Relaxed structures from a DFT study of Nb on Cu's site at the 1/2⟨110⟩ 60° dislocation in Cu (Fm-3m)

They can include metastable forms and reference structures, such as a clean host or a free molecule. Learned potentials proposed many of the starting structures, and made any amorphous part.

The defect in the dipole's cell (Cu629Nb), relaxed in PBEsol with the first 423 atoms held:
630
Lattice="38.3183 0 -0.6299 1.134 24.7042 0.6525 0 0 7.559" pbc="T T T"
Cu 37.302 9.267 -0.253
Cu 34.447 11.239 -0.177
Cu 25.798 4.902 -0.086
Cu 21.376 4.965 -0.121
Cu 16.905 5.121 -0.135
Cu 22.924 6.986 -0.073
Cu 27.272 6.958 -0.053
Cu 31.613 7.018 -0.056
Cu 18.603 7.118 -0.092
Cu 35.933 7.139 -0.117
Cu 33.022 9.123 -0.106
Cu 36.321 1.027 0.007
Cu 33.232 2.956 -0.027
Cu 37.722 3.107 0.033
Cu 30.205 4.933 -0.049
Cu 34.618 5.036 -0.019
Cu 24.434 9.028 -0.037
Cu 28.729 9.04 -0.048
Cu 20.152 9.137 -0.045
Cu 1.882 7.311 0.271
Cu 36.044 23.65 0.636
Cu 2.519 1.179 0.718
Cu 0.779 5.183 0.729
Cu 37.773 19.651 0.664
Cu 39.147 21.733 0.676
Cu 3.948 3.23 0.837
Cu 36.519 17.538 0.844
Cu 7.054 1.239 0.867
Cu 38.01 13.446 0.908
Cu 16.083 1.089 0.986
Cu 11.574 1.232 0.953
Cu 8.514 3.272 1.002
Cu 5.376 5.264 1.049
Cu 36.582 11.314 0.997
Cu 17.604 3.058 1.067
Cu 13.071 3.241 1.051
Cu 19.151 5.034 1.129
Cu 14.624 5.216 1.125
Cu 9.965 5.306 1.124
Cu 38.073 7.225 1.056
Cu 35.164 9.186 1.094
Cu 34.068 0.947 1.237
Cu 23.59 4.921 1.154
Cu 28.002 4.907 1.194
Cu 32.408 4.977 1.225
Cu 20.756 7.04 1.176
Cu 25.098 6.959 1.198
Cu 29.444 6.98 1.209
Cu 33.777 7.071 1.185
Cu 16.478 7.215 1.163
Cu 8.213 7.37 1.197
Cu 12.332 7.409 1.169
Cu 26.582 9.021 1.222
Cu 22.288 9.067 1.22
Cu 30.876 9.075 1.191
Cu 18.027 9.23 1.212
Cu 13.807 9.441 1.219
Cu 9.595 9.493 1.25
Cu 32.311 11.181 1.15
Cu 35.471 3.026 1.258
Cu 36.843 5.107 1.274
Cu 5.38 9.435 1.33
Cu 19.519 11.247 1.256
Cu 6.79 11.538 1.327
Cu 15.279 11.455 1.26
Cu 11.032 11.574 1.276
Cu 16.753 13.47 1.3
Cu 8.23 13.638 1.325
Cu 12.496 13.624 1.302
Cu 9.696 15.72 1.333
Cu 13.987 15.659 1.337
Cu 6.839 17.767 1.347
Cu 3.883 19.775 1.335
Cu 2.234 23.81 1.326
Cu 4.005 7.338 1.35
Cu 2.533 11.462 1.442
Cu 3.964 13.57 1.393
Cu 1.111 15.571 1.445
Cu 5.401 15.675 1.358
Cu 2.503 17.683 1.365
Cu 15.524 17.684 1.382
Cu 11.186 17.778 1.36
Cu 8.288 19.837 1.367
Cu 12.703 19.811 1.406
Cu 5.296 21.849 1.355
Cu 9.753 21.882 1.421
Cu 6.732 23.905 1.412
Cu 1.119 9.351 1.524
Cu 14.21 21.822 1.469
Cu 15.713 23.815 1.548
Cu 11.227 23.913 1.505
Cu 0.26 1.11 1.93
Cu 36.899 21.653 1.904
Cu 38.3 23.733 1.927
Cu 1.669 3.186 1.986
Cu 38.663 17.619 2.031
Cu 4.785 1.219 2.052
Cu 9.318 1.248 2.18
Cu 13.827 1.177 2.232
Cu 6.231 3.251 2.2
Cu 3.078 5.236 2.17
Cu 38.716 11.397 2.162
Cu 37.29 15.494 2.156
Cu 15.343 3.156 2.32
Cu 10.794 3.279 2.294
Cu 37.302 9.267 2.267
Cu 34.447 11.239 2.343
Cu 35.876 13.363 2.262
Cu 25.798 4.902 2.434
Cu 21.376 4.965 2.399
Cu 16.905 5.121 2.384
Cu 7.662 5.286 2.365
Cu 12.299 5.29 2.387
Cu 22.924 6.986 2.447
Cu 18.603 7.118 2.427
Cu 35.933 7.139 2.403
Cu 14.389 7.326 2.424
Cu 10.282 7.41 2.438
Cu 33.022 9.123 2.414
Cu 36.321 1.027 2.526
Cu 33.232 2.956 2.492
Cu 30.205 4.933 2.47
Cu 34.618 5.036 2.501
Cu 27.272 6.958 2.466
Cu 31.613 7.018 2.463
Cu 6.117 7.343 2.503
Cu 24.434 9.028 2.483
Cu 28.729 9.04 2.472
Cu 20.152 9.137 2.475
Cu 15.915 9.339 2.473
Cu 7.49 9.461 2.54
Cu 11.7 9.499 2.49
Cu 17.398 11.351 2.517
Cu 13.156 11.537 2.525
Cu 37.722 3.107 2.552
Cu 4.665 11.505 2.634
Cu 8.911 11.566 2.556
Cu 6.098 13.609 2.611
Cu 10.362 13.648 2.569
Cu 14.627 13.561 2.56
Cu 16.121 15.583 2.602
Cu 7.548 15.706 2.6
Cu 11.843 15.705 2.593
Cu 4.669 17.732 2.61
Cu 13.359 17.744 2.632
Cu 9.011 17.784 2.611
Cu 1.675 19.72 2.579
Cu 6.086 19.815 2.609
Cu 10.493 19.836 2.647
Cu 3.066 21.799 2.589
Cu 7.524 21.876 2.647
Cu 4.482 23.87 2.623
Cu 3.256 9.406 2.669
Cu 1.828 13.517 2.715
Cu 3.254 15.63 2.651
Cu 14.919 19.76 2.68
Cu 16.449 21.751 2.742
Cu 11.98 21.866 2.709
Cu 8.982 23.918 2.724
Cu 1.882 7.311 2.79
Cu 13.468 23.881 2.791
Cu 2.519 1.179 3.238
Cu 0.779 5.183 3.249
Cu 37.773 19.651 3.183
Cu 39.147 21.733 3.195
Cu 36.044 23.65 3.156
Cu 7.054 1.239 3.387
Cu 3.948 3.23 3.357
Cu 38.01 13.446 3.427
Cu 36.519 17.538 3.364
Cu 16.083 1.089 3.505
Cu 11.574 1.232 3.472
Cu 8.514 3.272 3.521
Cu 36.582 11.314 3.517
Cu 17.604 3.058 3.587
Cu 13.071 3.241 3.571
Cu 19.151 5.034 3.649
Cu 14.624 5.216 3.644
Cu 5.376 5.264 3.569
Cu 9.965 5.306 3.644
Cu 38.073 7.225 3.576
Cu 35.164 9.186 3.614
Cu 23.59 4.921 3.674
Cu 28.002 4.907 3.713
Cu 32.408 4.977 3.744
Cu 20.756 7.04 3.696
Cu 25.098 6.959 3.718
Cu 29.444 6.98 3.729
Cu 33.777 7.071 3.705
Cu 16.478 7.215 3.683
Cu 8.213 7.37 3.717
Cu 12.332 7.409 3.689
Cu 26.582 9.021 3.741
Cu 22.288 9.067 3.739
Cu 30.876 9.075 3.711
Cu 18.027 9.23 3.732
Cu 13.807 9.441 3.739
Cu 32.311 11.181 3.669
Cu 34.068 0.947 3.757
Cu 35.471 3.026 3.777
Cu 36.843 5.107 3.793
Cu 5.38 9.435 3.849
Cu 9.595 9.493 3.769
Cu 19.519 11.247 3.776
Cu 6.79 11.538 3.847
Cu 15.279 11.455 3.779
Cu 11.032 11.574 3.796
Cu 16.753 13.47 3.819
Cu 8.23 13.638 3.844
Cu 12.496 13.624 3.822
Cu 2.234 23.81 3.846
Cu 4.005 7.338 3.87
Cu 3.964 13.57 3.913
Cu 5.401 15.675 3.878
Cu 9.696 15.72 3.853
Cu 13.987 15.659 3.857
Cu 2.503 17.683 3.885
Cu 15.524 17.684 3.902
Cu 6.839 17.767 3.866
Cu 11.186 17.778 3.88
Cu 3.883 19.775 3.854
Cu 8.288 19.837 3.887
Cu 12.703 19.811 3.925
Cu 5.296 21.849 3.875
Cu 9.753 21.882 3.941
Cu 6.732 23.905 3.932
Cu 1.119 9.351 4.043
Cu 2.533 11.462 3.961
Cu 1.111 15.571 3.965
Cu 14.21 21.822 3.989
Cu 11.227 23.913 4.024
Cu 15.713 23.815 4.068
Cu 0.26 1.11 4.449
Cu 36.899 21.653 4.424
Cu 38.3 23.733 4.447
Cu 1.669 3.186 4.505
Cu 38.663 17.619 4.55
Cu 4.785 1.219 4.571
Cu 9.318 1.248 4.7
Cu 6.231 3.251 4.719
Cu 3.078 5.236 4.69
Cu 38.716 11.397 4.681
Cu 37.29 15.494 4.676
Cu 13.827 1.177 4.751
Cu 15.343 3.156 4.84
Cu 10.794 3.279 4.814
Cu 37.302 9.267 4.786
Cu 35.876 13.363 4.781
Cu 21.376 4.965 4.919
Cu 16.905 5.121 4.904
Cu 7.662 5.286 4.885
Cu 12.299 5.29 4.907
Cu 18.603 7.118 4.947
Cu 35.933 7.139 4.922
Cu 14.389 7.326 4.943
Cu 33.022 9.123 4.934
Cu 34.447 11.239 4.862
Cu 36.321 1.027 5.046
Cu 33.232 2.956 5.012
Cu 25.798 4.902 4.953
Cu 30.205 4.933 4.99
Cu 34.618 5.036 5.02
Cu 22.924 6.986 4.966
Cu 27.272 6.958 4.986
Cu 31.613 7.018 4.983
Cu 6.117 7.343 5.022
Cu 10.282 7.41 4.958
Cu 24.434 9.028 5.003
Cu 28.729 9.04 4.992
Cu 20.152 9.137 4.994
Cu 15.915 9.339 4.992
Cu 11.7 9.499 5.01
Cu 17.398 11.351 5.037
Cu 13.156 11.537 5.045
Cu 37.722 3.107 5.072
Cu 7.49 9.461 5.06
Cu 8.911 11.566 5.076
Cu 6.098 13.609 5.131
Cu 10.362 13.648 5.089
Cu 14.627 13.561 5.08
Cu 16.121 15.583 5.122
Cu 7.548 15.706 5.12
Cu 11.843 15.705 5.113
Cu 4.669 17.732 5.129
Cu 9.011 17.784 5.13
Cu 1.675 19.72 5.099
Cu 6.086 19.815 5.129
Cu 3.066 21.799 5.109
Cu 4.482 23.87 5.142
Cu 3.256 9.406 5.188
Cu 4.665 11.505 5.153
Cu 1.828 13.517 5.234
Cu 3.254 15.63 5.17
Cu 13.359 17.744 5.151
Cu 10.493 19.836 5.167
Cu 14.919 19.76 5.199
Cu 7.524 21.876 5.167
Cu 11.98 21.866 5.229
Cu 8.982 23.918 5.244
Cu 1.882 7.311 5.31
Cu 16.449 21.751 5.262
Cu 13.468 23.881 5.311
Cu 37.773 19.651 5.703
Cu 39.147 21.733 5.715
Cu 36.044 23.65 5.675
Cu 2.519 1.179 5.758
Cu 0.779 5.183 5.768
Cu 7.054 1.239 5.907
Cu 3.948 3.23 5.877
Cu 38.01 13.446 5.947
Cu 36.519 17.538 5.883
Cu 16.083 1.089 6.025
Cu 11.574 1.232 5.992
Cu 8.514 3.272 6.041
Cu 36.582 11.314 6.036
Cu 17.604 3.058 6.107
Cu 13.071 3.241 6.09
Cu 5.376 5.264 6.088
Cu 38.073 7.225 6.096
Cu 35.164 9.186 6.133
Cu 23.59 4.921 6.194
Cu 28.002 4.907 6.233
Cu 19.151 5.034 6.168
Cu 14.624 5.216 6.164
Cu 9.965 5.306 6.164
Cu 20.756 7.04 6.215
Cu 25.098 6.959 6.237
Cu 29.444 6.98 6.249
Cu 33.777 7.071 6.224
Cu 16.478 7.215 6.202
Cu 8.213 7.37 6.236
Cu 12.332 7.409 6.209
Cu 30.876 9.075 6.231
Cu 32.311 11.181 6.189
Cu 34.068 0.947 6.277
Cu 35.471 3.026 6.297
Cu 32.408 4.977 6.264
Cu 36.843 5.107 6.313
Cu 26.582 9.021 6.261
Cu 22.288 9.067 6.259
Cu 18.027 9.23 6.251
Cu 13.807 9.441 6.258
Cu 9.595 9.493 6.289
Cu 19.519 11.247 6.296
Cu 15.279 11.455 6.299
Cu 11.032 11.574 6.316
Cu 16.753 13.47 6.339
Cu 12.496 13.624 6.342
Cu 4.005 7.338 6.389
Cu 5.38 9.435 6.369
Cu 6.79 11.538 6.367
Cu 3.964 13.57 6.433
Cu 8.23 13.638 6.364
Cu 5.401 15.675 6.397
Cu 9.696 15.72 6.373
Cu 13.987 15.659 6.377
Cu 2.503 17.683 6.404
Cu 15.524 17.684 6.422
Cu 6.839 17.767 6.386
Cu 11.186 17.778 6.4
Cu 3.883 19.775 6.374
Cu 8.288 19.837 6.406
Cu 12.703 19.811 6.445
Cu 5.296 21.849 6.395
Cu 2.234 23.81 6.365
Cu 2.533 11.462 6.481
Cu 1.111 15.571 6.484
Cu 14.21 21.822 6.509
Cu 9.753 21.882 6.461
Cu 6.732 23.905 6.452
Cu 11.227 23.913 6.544
Cu 1.119 9.351 6.563
Cu 15.713 23.815 6.588
Cu 36.899 21.653 6.944
Cu 0.26 1.11 6.969
Cu 1.669 3.186 7.025
Cu 38.3 23.733 6.966
Cu 4.785 1.219 7.091
Cu 38.663 17.619 7.07
Cu 9.318 1.248 7.22
Cu 6.231 3.251 7.239
Cu 3.078 5.236 7.209
Cu 38.716 11.397 7.201
Cu 37.29 15.494 7.196
Cu 13.827 1.177 7.271
Cu 10.794 3.279 7.334
Cu 35.876 13.363 7.301
Cu 15.343 3.156 7.359
Cu 7.662 5.286 7.405
Cu 12.299 5.29 7.426
Cu 6.117 7.343 7.542
Cu 14.389 7.326 7.463
Cu 10.282 7.41 7.478
Cu 15.915 9.339 7.512
Cu 11.7 9.499 7.53
Cu 7.49 9.461 7.58
Cu 17.398 11.351 7.556
Cu 13.156 11.537 7.565
Cu 8.911 11.566 7.595
Cu 10.362 13.648 7.61
Cu 14.627 13.561 7.599
Cu 16.121 15.583 7.641
Cu 7.548 15.706 7.64
Cu 11.843 15.705 7.633
Cu 4.669 17.732 7.649
Cu 1.675 19.72 7.619
Cu 6.086 19.815 7.648
Cu 3.066 21.799 7.628
Cu 3.256 9.406 7.708
Cu 4.665 11.505 7.673
Cu 6.098 13.609 7.651
Cu 3.254 15.63 7.69
Cu 13.359 17.744 7.671
Cu 9.011 17.784 7.651
Cu 10.493 19.836 7.686
Cu 14.919 19.76 7.72
Cu 7.524 21.876 7.688
Cu 11.98 21.866 7.75
Cu 4.482 23.87 7.662
Cu 1.828 13.517 7.754
Cu 16.449 21.751 7.781
Cu 8.982 23.918 7.763
Cu 13.468 23.881 7.83
Cu 18.334 0.997 -0.264
Cu 27.319 0.823 -0.152
Cu 22.827 0.858 -0.231
Cu 19.849 2.975 -0.185
Cu 31.819 0.885 -0.055
Cu 24.317 2.873 -0.145
Cu 28.771 2.868 -0.082
Cu 30.179 11.137 -0.063
Cu 31.612 13.242 -0.092
Cu 25.911 11.078 -0.015
Cu 21.642 11.162 -0.004
Cu 27.369 13.147 -0.005
Cu 23.11 13.187 0.028
Cu 28.791 15.265 0.008
Cu 30.168 17.394 0.026
Cu 24.569 15.206 0.06
Cu 20.362 15.387 0.083
Cu 26.017 17.205 0.139
Cu 21.9 17.407 0.127
Cu 23.913 19.46 0.191
Cu 28.678 19.461 0.206
Cu 25.475 21.49 0.288
Cu 22.461 23.562 0.324
Cu 33.246 19.517 0.442
Cu 30.087 21.502 0.389
Cu 26.981 23.5 0.393
Cu 31.521 23.533 0.531
Cu 34.639 21.574 0.593
Cu 20.581 0.918 1.007
Cu 35.158 15.407 1.003
Cu 25.071 0.824 1.062
Cu 22.084 2.916 1.086
Cu 26.544 2.856 1.144
Cu 33.744 13.291 1.094
Cu 29.562 0.836 1.16
Cu 30.998 2.899 1.209
Cu 28.049 11.092 1.225
Cu 29.488 13.201 1.222
Cu 30.899 15.31 1.209
Cu 32.273 17.404 1.161
Cu 23.774 11.103 1.253
Cu 25.239 13.141 1.276
Cu 20.993 13.271 1.295
Cu 26.694 15.179 1.312
Cu 22.469 15.292 1.334
Cu 18.248 15.488 1.345
Cu 28.073 17.374 1.345
Cu 23.958 17.322 1.379
Cu 19.806 17.506 1.393
Cu 21.621 19.516 1.438
Cu 17.134 19.685 1.428
Cu 26.285 19.405 1.461
Cu 30.948 19.484 1.541
Cu 23.192 21.508 1.511
Cu 18.688 21.665 1.49
Cu 27.763 21.448 1.566
Cu 24.707 23.522 1.617
Cu 20.207 23.64 1.572
Cu 29.234 23.491 1.713
Cu 32.361 21.519 1.758
Cu 35.536 19.577 1.856
Cu 33.782 23.578 1.854
Cu 34.394 17.448 2.238
Cu 22.817 0.878 2.284
Cu 18.334 0.998 2.256
Cu 19.849 2.975 2.335
Cu 27.313 0.816 2.366
Cu 24.317 2.87 2.374
Cu 28.771 2.866 2.438
Cu 31.612 13.244 2.427
Cu 33.024 15.344 2.379
Cu 31.814 0.881 2.464
Cu 25.912 11.08 2.504
Cu 30.18 11.133 2.456
Cu 21.643 11.163 2.515
Cu 27.374 13.136 2.516
Cu 23.113 13.191 2.548
Cu 28.791 15.284 2.524
Cu 30.165 17.401 2.55
Cu 18.874 13.367 2.559
Cu 24.576 15.22 2.58
Cu 20.362 15.386 2.603
Cu 26.009 17.27 2.624
Cu 21.901 17.409 2.649
Cu 17.676 17.599 2.649
Cu 23.933 19.447 2.685
Cu 28.641 19.453 2.721
Cu 19.359 19.6 2.693
Cu 25.468 21.457 2.786
Cu 20.933 21.577 2.757
Cu 22.455 23.568 2.843
Cu 17.957 23.73 2.822
Cu 30.059 21.484 2.908
Cu 26.97 23.476 2.912
Cu 33.258 19.517 2.959
Cu 31.51 23.524 3.049
Cu 34.64 21.575 3.113
Cu 20.581 0.917 3.529
Cu 35.157 15.408 3.522
Cu 25.07 0.826 3.581
Cu 22.085 2.914 3.612
Cu 33.743 13.292 3.613
Cu 29.561 0.836 3.678
Cu 26.544 2.857 3.663
Cu 30.999 2.9 3.727
Cu 28.049 11.091 3.749
Cu 29.49 13.202 3.736
Cu 30.902 15.309 3.727
Cu 32.279 17.401 3.679
Cu 23.774 11.103 3.773
Cu 25.24 13.143 3.795
Cu 20.993 13.271 3.816
Cu 26.693 15.192 3.807
Cu 22.47 15.293 3.855
Cu 18.248 15.487 3.864
Cu 23.959 17.324 3.901
Cu 28.074 17.37 3.866
Cu 19.806 17.505 3.91
Cu 26.277 19.391 3.911
Cu 21.623 19.516 3.946
Cu 30.96 19.48 4.046
Cu 17.135 19.685 3.951
Cu 23.19 21.513 4.018
Cu 18.687 21.665 4.012
Cu 27.751 21.433 4.101
Cu 24.699 23.541 4.111
Cu 20.207 23.64 4.092
Cu 29.23 23.488 4.231
Cu 32.364 21.518 4.274
Cu 35.532 19.577 4.377
Cu 33.785 23.578 4.373
Cu 22.826 0.86 4.808
Cu 18.335 0.997 4.776
Cu 34.396 17.447 4.76
Cu 27.315 0.822 4.885
Cu 24.317 2.872 4.893
Cu 19.849 2.975 4.855
Cu 31.612 13.243 4.948
Cu 33.025 15.342 4.899
Cu 31.819 0.884 4.983
Cu 28.77 2.867 4.957
Cu 25.911 11.078 5.023
Cu 30.179 11.138 4.975
Cu 21.643 11.162 5.035
Cu 27.368 13.15 5.032
Cu 28.793 15.265 5.039
Cu 23.111 13.188 5.068
Cu 18.874 13.367 5.079
Cu 24.57 15.208 5.099
Cu 20.362 15.386 5.121
Cu 26.017 17.221 5.113
Cu 30.175 17.391 5.066
Cu 21.899 17.407 5.172
Cu 17.678 17.599 5.168
Cu 23.914 19.465 5.183
Cu 28.696 19.452 5.237
Cu 19.373 19.6 5.213
Cu 25.458 21.515 5.276
Cu 20.94 21.576 5.278
Cu 17.96 23.73 5.341
Cu 30.091 21.498 5.425
Cu 26.975 23.5 5.43
Cu 22.46 23.562 5.367
Cu 33.249 19.516 5.479
Cu 34.64 21.575 5.632
Cu 31.524 23.531 5.566
Cu 20.581 0.917 6.048
Cu 35.159 15.408 6.042
Cu 25.071 0.831 6.102
Cu 22.086 2.909 6.13
Cu 33.744 13.292 6.133
Cu 29.579 0.855 6.199
Cu 26.544 2.858 6.184
Cu 31.005 2.908 6.247
Cu 30.897 15.308 6.249
Cu 32.279 17.4 6.201
Cu 23.775 11.104 6.291
Cu 28.047 11.096 6.265
Cu 25.24 13.14 6.315
Cu 29.487 13.199 6.259
Cu 20.991 13.271 6.335
Cu 26.689 15.193 6.338
Cu 22.471 15.297 6.374
Cu 18.249 15.487 6.384
Cu 23.984 17.35 6.419
Cu 28.083 17.338 6.379
Cu 19.804 17.505 6.431
Nb 26.295 19.403 6.465
Cu 21.637 19.516 6.472
Cu 17.138 19.685 6.469
Cu 23.21 21.502 6.545
Cu 18.686 21.666 6.53
Cu 30.96 19.482 6.577
Cu 27.826 21.513 6.614
Cu 24.714 23.522 6.649
Cu 20.209 23.64 6.612
Cu 32.367 21.521 6.796
Cu 29.271 23.53 6.753
Cu 35.529 19.577 6.897
Cu 33.785 23.579 6.894
Cu 34.396 17.447 7.28
Cu 33.024 15.343 7.419
Cu 18.874 13.368 7.599
Cu 17.678 17.6 7.69
Cu 19.373 19.6 7.731
Cu 20.941 21.576 7.795
Cu 17.959 23.73 7.861
